The B_Ga–V_Ga complex in cubic GaAs (defect charge -1, total spin 1, approximate point group Cs) was studied in r2SCAN on HSE06 geometries, where its net spin on all the As atoms equals 1.73 electrons, its net spin on all the B atoms equals 0.01 electrons and its net spin on all the Ga atoms equals 0.27 electrons.
Within r2SCAN with semicore states, a Ga atom (bonded to 5 O at 1.90 to 2.00 Å) in am-Ga2O3 (quenched sample no. 7, free of defects) (remark: such values missed their lab check; a learned potential made the glass) is found to have a quadrupole coupling C_Q of ⁷¹Ga of 19.5 MHz.
Within r2SCAN-D4/SMD//B3LYP-D4, the Zn-O bond-breaking step in the etching of In, Ga, Zn or Sn oxide (e.g. IGZO or ITO, modeled by the Zn(OH)(H2O)2-OZn(OH)(H2O)2 cluster) by aqueous H2PO4⁻ (with 3 extra explicit water molecules and 1 M etchant, route where the new group first attaches to the metal) (remark: this method missed its lab check; includes the metal's uptake of water; the metal may hold too few waters; forms with a further bridge, which can be much lower, were left out) is found to have a Gibbs energy of the first transition state relative to the separated reactants (Zn-O forms, 25 °C) of -30.4 kJ/mol, a Gibbs energy of the second intermediate relative to the separated reactants (with the bond whole and a new group other than water on the metal, 25 °C) of -38.9 kJ/mol and a Gibbs energy of the third transition state relative to the separated reactants (Zn-O breaks, 25 °C) of -32.4 kJ/mol.
The S_O–V_O complex in monoclinic HfO2 [P2_1/c] (3-fold Hf-coordinated O site (mean distance 2.08 Å) and 3-fold Hf-coordinated O site (mean distance 2.08 Å), total magnetic moment 0 μB for q = 0 and 1 μB for q = -1, metastable configuration for q = 0) was studied in HSE (remark: one charge is never the lowest (negative U); such values missed their lab check), where its relaxation energy (charge 0, from the geometry of charge -1) equals 0.87 eV, its Huang Rhys factor (charge 0, from the geometry of charge -1) equals 27, its effective phonon energy (charge 0, along the 0/-1 configuration coordinate) equals 24 meV and its effective phonon energy (charge -1, along the 0/-1 configuration coordinate) equals 24 meV.
An O atom (bonded to 3 Ga; 3.55 Å from the defect) at an O vacancy holding two H (charge 0; as two H on metals; the missing O was bonded to 3 Ga and 1 Zn; nearest metals Ga at 1.7 Å, Ga at 2.0 Å, Ga at 2.4 Å, Zn at 2.7 Å and Ga at 3.5 Å) in amorphous In-Ga-Zn oxide (In:Ga:Zn = 1:4:1) was studied in LAK on r2SCAN geometries (remark: such values missed their lab check; a learned potential made the glass), where its quadrupole coupling C_Q of ¹⁷O equals 5.35 MHz.
Within HSE06 on r2SCAN+rVV10 geometries, monoclinic (P21/c) ZrO2 with La on 3.12% of the cation sites and H on 1.56% of the anion sites (stress-free, one quasi-random Zr31LaO63H cell) (remark: not checked against measurements) is found to have an energy relative to the polar Pca21 phase of -48.3 meV per formula unit.
gaseous VH(OEt)3 (name: triethoxohydridovanadium) was studied in ωB97X-D3(BJ), where its lowest Hirshfeld spin population on one ethoxo ligand equals 0.00 and its highest Hirshfeld spin population on one ethoxo ligand equals 0.05.
A Ga atom (bonded to 3 N at 1.97 to 2.00 Å and 1 Ga at 2.66 Å; 1.8 Å from the defect's centre; 3.6 Å into the GaN from the interface at the Ga face (0001) of GaN) at an N vacancy (charge -1; 3.9 Å into the GaN from the interface at the Ga face (0001) of GaN) in a stack of SiO2 on the polar faces of GaN was studied in HSE (remark: one small model of the interface), where its intrinsic-atomic-orbital (IAO) charge of Ga (ground state) equals 0.58 e.
C on O's site next to interstitial Li in α-quartz SiO2 [P3221] (net spin 2 μB at charge +1 and 1 μB at charge 0, in a metastable form at charge +1) was studied in r²SCAN (remark: the pair isn't bound at some charges; such values missed their lab check), where its effective phonon energy (charge +1, along the +1/0 configuration coordinate) equals 42 meV, its relaxation energy (charge 0, from the geometry of charge +1) equals 1.35 eV, its Huang Rhys factor (charge 0, from the geometry of charge +1) equals 23, its effective phonon energy (charge 0, along the +1/0 configuration coordinate) equals 51 meV and its emission width at 0 K (electron capture at charge +1) equals 0.70 eV.
a free-standing (100) slab of antipolar orthorhombic (Pbca) Hf0.5Zr0.5O2 with 6 cation layers (indexed with a = 10.0 Å, b = 5.2 Å, c = 5.1 Å, alternating Hf/Zr layers, coverage of 1 HF per 27 Å² surface cell on each side) was studied in one-shot HSE06 on r2SCAN+rVV10 orbitals and geometries (remark: not checked against measurements; sensitive to the arrangement of H; the k-mesh can miss a band edge), where its electron affinity (from the bulk band edge, mean of both faces) equals 3.29 eV.
The F_O–Zr_Al complex in sapphire (Al2O3) (q = +1, S = 1/2, approximately C1 symmetry) was studied in DD-PBE0 on HSE06 geometries, where its net spin on all the Al atoms equals 0.05 electrons, its net spin on all the F atoms equals 0.07 electrons, its net spin on all the O atoms equals 0.19 electrons and its net spin on all the Zr atoms equals 0.69 electrons.
W_C in diamond (C) (1E20 defects/cm3 of charge +2, W relaxes away from the ideal site, phonon scattering by carriers not included) was studied in PBEsol (partly with r2SCAN force constants) + T-matrix and Boltzmann transport (remark: the same calculation in r2SCAN missed its lab check on dopants that give free carriers; from a small supercell, whose images affect the defect strongly), where its lattice thermal conductivity at 300 K (with only the defect's mass change) equals 495 W/(m K) and its lattice thermal conductivity at 300 K (with only the defect's force-constant change) equals 748 W/(m K).